{"formula": "S1 Te1 Tl1", "sg": "P1", "xc": "HSE", "formation energy [eV atom⁻¹]": -0.2}
{"formula": "Cu1 Si2 Y1 Zn1", "sg": "I-4m2", "xc": "r2SCAN-L", "average volume per atom [Å³ per atom]": 16}
{"formula": "Ba1 In1 Sn1 Zn1", "sg": "R3m", "xc": "PET-OMat-S (machine-learned potential)", "K_0 [GPa]": 31}
{"formula": "Cd1 Sc3 Zn2", "sg": "P4/mmm", "case": "on the lattice of Sc3Zn2In", "xc": "HSE", "density of states N(E) averaged over approximately E_F ± 0.2 eV [states/eV per atom]": 0.624}
{"formula": "ScZn3GaSe6", "sg": "R3m", "xc": "HSE06+D3(BJ)", "computed E_g^dir [eV]": 0.568}
{"formula": "Al1 In2 La1 O6", "sg": "R-3", "xc": "r²SCAN", "remark": "without LO-TO splitting", "highest optical phonon frequency at Γ [1/cm]": 609}
{"formula": "Li2CdGeSe2Te2", "sg": "Fmm2", "xc": "r²SCAN", "remark": "without LO-TO splitting", "highest optical phonon frequency at Γ [1/cm]": 362}
{"formula": "TlCdInI3Br3", "sg": "P1", "xc": "HSE", "average volume per atom [Å³ per atom]": 39}
{"formula": "Ga3AlN2P2", "sg": "Cm", "case": "-0.75% uniaxial strain along [010]", "xc": "AM05", "average volume per atom [Å³ per atom]": 15}
{"formula": "Hg3 S1 Se1 Te1", "sg": "Imm2", "xc": "PET-OMat-S (machine-learned potential)", "arithmetic mean of the Voigt and Reuss shear moduli [GPa]": 14.14, "E_VRH [GPa]": 37.98, "ν (Hill average)": 0.343, "longitudinal acoustic velocity (polycrystalline average) [km s⁻¹]": 2.829, "S-wave velocity of the polycrystalline material [km s⁻¹]": 1.383, "Debye temperature from elastic constants [K]": 146.5}
{"formula": "Al1 B1 P2", "sg": "P3m1", "xc": "r²SCAN", "lattice constant a [Å]": 3.508, "c-axis lattice parameter [Å]": 5.988, "calculated density [g/cm³]": 2.595, "⟨d_NN⟩ [Å]": 2.088, "minimum distance from Al to its nearest neighbors [Å]": 2.260, "longest Al bond length in the first coordination shell [Å]": 2.373}
{"formula": "MoP2 (molybdenum diphosphide)", "sg": "C2/m", "case": "at 9 GPa", "xc": "SevenNet-l3i5 (machine-learned potential)", "remark": "without LO-TO splitting", "highest optical phonon frequency at Γ [1/cm]": 453}
{"formula": "Mo3Si4C7", "sg": "R3m", "xc": "SevenNet-0 (machine-learned potential)", "remark": "without LO-TO splitting", "highest optical phonon frequency at Γ [1/cm]": 870}
{"formula": "Sc7 Sn4 Zr1", "sg": "I-42m", "xc": "WC", "density of states N(E) averaged over approximately E_F ± 0.4 eV [states/eV per atom]": 0.930}
{"formula": "Al9 Nb2 W1", "sg": "Fmmm", "xc": "r²SCAN", "calculated density [g/cm³]": 5.493, "⟨d_NN⟩ [Å]": 2.690, "lattice constant a [Å]": 5.402, "cell parameter along the b axis [Å]": 8.463, "c-axis lattice parameter [Å]": 16.20, "W-site bond length averaged over the 12 nearest neighbours [Å]": 2.796}
{"formula": "ordered Sc0.5In0.25Al0.25N", "sg": "P2/m", "xc": "N12", "formation energy [eV atom⁻¹]": -0.9}
{"formula": "Cd1 Pb1 Se1 Te1", "sg": "P3m1", "xc": "vdW-DF3-opt1", "average volume per atom [Å³ per atom]": 33}
{"formula": "Ti4TaNbMo6", "sg": "Cm", "xc": "GGA-PBEsol", "average volume per atom [Å³ per atom]": 16}
{"formula": "Mg3 S5 Se1 Zn3", "sg": "P3m1", "xc": "PET-OMAD-S (machine-learned potential)", "formation energy [eV atom⁻¹]": -1.1}
{"formula": "Nb1 Si8 W3", "sg": "P4/mmm", "xc": "r²SCAN", "density of states N(E) averaged over approximately E_F ± 0.4 eV [states/eV per atom]": 0.180}
{"formula": "ordered InAs0.25Sb0.75", "sg": "P-4m2", "xc": "GGA-PBEsol", "single-crystal elastic constant C44 [GPa]": 27.33, "ν (Hill average)": 0.301, "Vickers hardness predicted by an empirical model [GPa]": 3.149, "longitudinal acoustic velocity (polycrystalline average) [km s⁻¹]": 3.600, "S-wave velocity of the polycrystalline material [km s⁻¹]": 1.921, "Debye temperature from elastic constants [K]": 199.1}
{"formula": "ordered Mg0.5Hg0.5GeAs1.5P0.5", "sg": "P1", "xc": "r²SCAN", "m_e* [mₑ]": 0.05}
{"formula": "Al1 S1 Si1", "sg": "R-3m", "xc": "PET-OMAD-S+D3(BJ) (machine-learned potential)", "κ_l,avg (300 K) [W m-1 K-1]": 19.98, "κ_L (⊥ c, 300 K) [W m-1 K-1]": 28.04, "κ_L,c(300 K) [W m-1 K-1]": 3.848, "mean phonon thermal conductivity κ_ph at 300 K, excluding phonon-isotope scattering [W m-1 K-1]": 20.27}
{"formula": "Fe5 Ge1", "sg": "P-3m1", "xc": "optPBE-vdW", "average volume per atom [Å³ per atom]": 12}